Calculated properties

rev-vdW-DF2 predicts that breakdown of CHCCC already adsorbed on Al-terminated θ-CuAl2(001) into co-products CCC* and CH* (remark: this method missed its lab check; the surface itself rearranges) has an activation barrier from the adsorbed reactant of 1.67 eV.
optB88-vdW//rev-vdW-DF2 predicts that the reaction SiF2I2* → SiFI2* + F* on Si-terminated hexagonal MoSi2(10-11) (remark: the same calculation in rev-vdW-DF2 missed its lab check) has an activation barrier from the adsorbed reactant of 0.85 eV and an energy of the transition state relative to the gas-phase reactant of 0.19 eV.
rev-vdW-DF2 gives the decomposition of chemisorbed or physisorbed CH3CH(CH3)NCHCHNH to surface-bound CH3CH(CH3)NCHCHN and H on Ni/Si-terminated NiSi(111) (remark: this method missed its lab check; the surface itself rearranges) an activation barrier from the adsorbed reactant of 1.27 eV.
optB88-vdW//rev-vdW-DF2 gives the reaction OC(O)CFO* → CFC(O)O* + O* on Cu(111) (remark: the same calculation in rev-vdW-DF2 missed its lab check) an activation barrier from the adsorbed reactant of 2.39 eV.
RPBE//rev-vdW-DF2 predicts that the surface reaction RhCl(CO)* → Rh(CO)* + Cl* on the Si-terminated MnP-type RhSi(011) surface (axes b < a < c) has an activation barrier from the adsorbed reactant of 0.28 eV.
r2SCAN+rVV10//rev-vdW-DF2 gives the reaction CHC(C)CHCHC* → CHCHC* + CHCC* on Si-terminated NiSi2(111) (remark: the same calculation in rev-vdW-DF2 missed its lab check; the surface itself rearranges) an activation barrier from the adsorbed reactant of 0.98 eV.
RPBE//rev-vdW-DF2 gives the decomposition of chemisorbed or physisorbed CHOH to surface-bound HCO and H on Al/Rh-terminated RhAl(110) an activation barrier from the adsorbed reactant of 0.39 eV.
rev-vdW-DF2 gives NHN(ads) → NH(ads) + N(ads) on the Rh(111) surface (remark: this method missed its lab check) an activation barrier from the adsorbed reactant of 0.98 eV.
rev-vdW-DF2 gives the decomposition of adsorbed SiHN(C(CH3)(NCH3))(CH3) to adsorbed N,N'-dimethylacetamidinate and adsorbed SiH over the Ru/Si-terminated (110) surface of RuSi in the CsCl structure (Me-amd: N,N'-dimethylacetamidinate) (remark: this method missed its lab check) an activation barrier from the adsorbed reactant of 0.48 eV.
r2SCAN+rVV10//rev-vdW-DF2 gives the fragmentation of adsorbed Nb(CH2)(CH3) into Nb(CH3) and CH2 adspecies on Si-terminated NbSi2(10-12) (remark: the same calculation in rev-vdW-DF2 missed its lab check) an activation barrier from the adsorbed reactant of 0.89 eV.
RPBE//rev-vdW-DF2 gives the reaction SiHN(CH3)2* → SiN(CH3)2* + H* on Mo(110) an activation barrier from the adsorbed reactant of 0.02 eV.
RPBE//rev-vdW-DF2 predicts that the reaction AlH2(dmap)* → AlH(dmap)* + H* on Al/Ni-terminated NiAl(110) (dmap: 1-dimethylamino-2-propoxide) has an activation barrier from the adsorbed reactant of 0.14 eV and an energy of the transition state relative to the gas-phase reactant of -0.76 eV.
rev-vdW-DF2 predicts that the reaction CH3CNC* → CH2CNC* + H* on Ru(0001) (remark: this method missed its lab check) has an activation barrier from the adsorbed reactant of 0.37 eV.
r2SCAN+rVV10//rev-vdW-DF2 gives the decomposition of chemisorbed or physisorbed CH3CC to surface-bound CH2CC and H on Al/Ir-terminated IrAl(110) (remark: the same calculation in rev-vdW-DF2 missed its lab check) an activation barrier from the adsorbed reactant of 1.07 eV.
rev-vdW-DF2 gives H loss from CH2CHC* to give CHCHC* and H* on the N-terminated (10-11) facet of epsilon-TaN (remark: this method missed its lab check) an activation barrier from the adsorbed reactant of 1.18 eV.
optB88-vdW//rev-vdW-DF2 predicts that H loss from CH2NH2* to give CHNH2* and H* on the Si-terminated (210) facet of TiSi (axis convention b < c < a) (remark: the same calculation in rev-vdW-DF2 missed its lab check) has an activation barrier from the adsorbed reactant of 0.86 eV.
RPBE//rev-vdW-DF2 gives the fragmentation of adsorbed AlH(CH3)Cl into AlHCl and CH3 adspecies on Al-terminated Al3Ti(110) (remark: the saddle is mainly another motion than the bond's breaking) an activation barrier from the adsorbed reactant of 0.58 eV and an energy of the transition state relative to the gas-phase reactant of -0.55 eV.
rev-vdW-DF2 gives splitting of WO(OH)* into co-products WO* and OH* on the (110) face of tungsten (remark: this method missed its lab check) an activation barrier from the adsorbed reactant of 1.10 eV.
RPBE//rev-vdW-DF2 predicts that the surface reaction cyclo[C(CH2CH3)CH2CH2CH2CH]* → cyclo[C(CH2CH3)CH2CH2CHCH]* + H* over the Si-terminated (111) plane of CoSi2 (remark: the reactant is unbound in this method, so this means little) has an activation barrier from the adsorbed reactant of 1.17 eV.
optB88-vdW//rev-vdW-DF2 gives the reaction CH* → C* + H* on Si/Ti-terminated C54-TiSi2(131) (axes a < b < c) (remark: the same calculation in rev-vdW-DF2 missed its lab check) an activation barrier from the adsorbed reactant of 1.61 eV.
rev-vdW-DF2 predicts that the fragmentation of adsorbed AlH(CH3)I into AlHI and CH3 adspecies on Al-terminated Al3Ta(110) (remark: this method missed its lab check; the saddle has no imaginary mode on a rigid slab) has an activation barrier from the adsorbed reactant of 0.86 eV and an energy of the transition state relative to the gas-phase reactant of -1.28 eV.
RPBE//rev-vdW-DF2 predicts that the reaction Si2Cl6* → SiCl2SiCl3* + Cl* on Ni-terminated δ-Ni2Si(100) (axes b < a < c) (remark: the saddle is mainly another motion than the bond's breaking; the reactant is unbound in this method, so this means little) has an activation barrier from the adsorbed reactant of 0.45 eV.
r2SCAN+rVV10//rev-vdW-DF2 predicts that CHNH2(ads) → CHNH(ads) + H(ads) on the Ir(111) surface (remark: the same calculation in rev-vdW-DF2 missed its lab check) has an activation barrier from the adsorbed reactant of 1.24 eV.
RPBE//rev-vdW-DF2 gives the reaction HiPr-amd* → iPr-amd* + H* on Al/Co-terminated CoAl(110) (HiPr-amd: N,N'-diisopropylacetamidine, iPr-amd: N,N'-diisopropylacetamidinate) (remark: the program warned about an electronic state; the reactant is unbound in this method, so this means little) an activation barrier from the adsorbed reactant of 0.75 eV.